[r2SCAN meta-GGA] intermetallic TiNb14Pt in Cmmm: magnitude of the Ti spin magnetic moment with spin-orbit coupling = 0.62 Bohr magnetons, total spin magnetization with SOC = 1.67 μB per formula unit
[r2SCAN meta-GGA] intermetallic TaCoAu2 in P4mm: magnitude of the Co spin magnetic moment with spin-orbit coupling = 1.79 Bohr magnetons
[r2SCAN+U+rVV10] Fe1 O8 P2 Sb1 in P21/m: magnitude of the Fe spin magnetic moment with spin-orbit coupling = 3.93 Bohr magnetons
[r2SCAN meta-GGA] intermetallic Hf2VZn in P4/mmm: magnitude of the V spin magnetic moment with spin-orbit coupling = 2.26 Bohr magnetons
[r2SCAN meta-GGA] intermetallic WCrCoIr in Pmmm: magnitude of the W spin magnetic moment with spin-orbit coupling = 0.28 Bohr magnetons, magnitude of the Cr spin magnetic moment with spin-orbit coupling = 2.05 Bohr magnetons, magnitude of the Co spin magnetic moment with spin-orbit coupling = 0.93 Bohr magnetons, total spin magnetization with SOC = 0.95 μB per formula unit
[r2SCAN+rVV10] RbAgNpTe3 in Cmcm: magnitude of the Np spin magnetic moment with spin-orbit coupling = 3.17 Bohr magnetons
[r2SCAN+U] NaLiWCl6 in P-31c: magnitude of the W spin magnetic moment with spin-orbit coupling = 1.23 Bohr magnetons
[r2SCAN+U] lead indium neptunium chloride PbInNpCl6 in P-31c: magnitude of the Np spin magnetic moment with spin-orbit coupling = 3.58 Bohr magnetons, total spin magnetization with SOC = 3.88 μB per formula unit
[r2SCAN+U+rVV10] cesium manganese indium iodide CsMnInI4 in P21/m: magnitude of the Mn spin magnetic moment with spin-orbit coupling = 4.48 Bohr magnetons
[r2SCAN meta-GGA] YTa2Fe3 in P4/mmm: magnitude of the Fe spin magnetic moment with spin-orbit coupling = 1.51 Bohr magnetons, total spin magnetization with SOC = 1.17 μB per formula unit
[r2SCAN meta-GGA] intermetallic MnPt3Cu in Cmcm: magnitude of the Mn spin magnetic moment with spin-orbit coupling = 3.91 Bohr magnetons
[r2SCAN+U] manganese protactinium oxide MnPaO3 in R-3c: magnitude of the Mn spin magnetic moment with spin-orbit coupling = 3.97 Bohr magnetons, magnitude of the Pa spin magnetic moment with spin-orbit coupling = 0.66 Bohr magnetons, total spin magnetization with SOC = 4.05 μB per formula unit